Compound; Case; Functional; Remark; Core-level Zn 2p3/2 binding-energy shift (relative to the substrate's own line) [eV]
clean wurtzite ZnO(10-10); "surface Zn atom (bonded to 3 O, and to N of the adsorbate; 0.1 Å below the adsorbate-free surface's top heavy atom) beside the adsorbed product of the step SiH(NMe2)3 → SiH(NMe2)2* + NMe2*, θ = 0.75 nm⁻²"; HSE06 ΔSCF on r2SCAN+rVV10 geometries; "its lab check passed, but had no case like this; the product may have lower forms"; 1.14